DFT results

[ωB97M-V//r2SCAN+rVV10] hydroxylated m-ZrO2(-111) (4.5 bridging OH nm⁻²), etch step *Zr + *OH + HI(g) → *Zr-I + H2O(g) (HI turning OH into H2O), 1.33 nm² surface cell (remark: not checked against measurements): E_ads of the reactant prior to reaction (more negative = stronger binding) = -0.51 eV, overall reaction energy, separated reactants to separated products = -0.80 eV, reaction energy from the separated reactants to the adsorbed products, before desorption = -1.63 eV, reaction energy of the product desorption step = 0.83 eV
[RPBE on rescaled r2SCAN geometries] W [Im-3m], free-standing 1.7 nm diameter [100] nanowire, 45 atoms per repeat (remark: this method missed its lab check on elements' work functions): Φ = 4.14 eV
[optB86b-vdW on r2SCAN geometries] Ti2CN [I41/amd], Ru migration by the vacancy mechanism, an ordered alloy, on Ti's site, paired with a vacancy of Ti (remark: not checked against measurements): E_b(solute–vacancy), with E_b > 0 for attraction = 0.29 eV
[LC-ωPBE-D3(BJ)/SMD//B3LYP-D4] the aqueous cleavage of the Si-N bond of Si(NH2)2F-NHSiH3 (a cluster model of silicon nitride) by OH⁻, 3 further explicit waters, etchant at 1 mol/L, associative path (remark: this method missed its lab check; the change with temperature is unreliable; ωB97M-V's Si-N barriers are far below those from measured etch rates): decadic logarithm of the Eyring–Polanyi rate per bond in s⁻¹ at 80 °C with etchant at 1 mol dm⁻³ = 2.8